DFT results

According to PBE+D3(BJ), a sheet of beta-GaS (P6$_{3}$/mmc, #194) (4 layers) has an E$_{vac}$ − E$_{CBM}$ of 3.94 eV.
At the HSE03 level, a sheet of ScFeCl6 shows an E$_{vac}$ − E$_{CBM}$ of 5.85 eV.
According to r2SCAN meta-GGA, the (010) surface of Zn3S2Se (Imm2) (5.8 Å film) has an E$_{vac}$ − E$_{CBM}$ of 3.43 eV.
At the r2SCAN meta-GGA level, the (001) surface of rutile TiO2 (P42/mnm) (8.8 Å film) shows an E$_{vac}$ − E$_{CBM}$ of 3.76 eV. Experiment gives TiO2 (rutile, P42/mnm) an electron affinity of 3.9 eV (approximate).
At the RPBE level, a (0 1 0)-oriented surface of Si$_{2}$CGe (Cm, #8) (8.5 Å film) shows an E$_{vac}$ − E$_{CBM}$ of 4.62 eV.
According to HSE06@PBE, the (100) surface of Ga4AlP5 (Imm2) (5.8 Å film) has an E$_{vac}$ − E$_{CBM}$ of 4.80 eV.
According to HSE06@PBE, a (11-20)-oriented surface of LiYS$_{2}$ (R-3m, #166) (3.9 Å film) has an E$_{vac}$ − E$_{CBM}$ of 2.16 eV.
At the vdW-DF-C09 level, a sheet of YOI (P4/nmm, #129) (1 layer) shows an E$_{vac}$ − E$_{CBM}$ of 2.83 eV.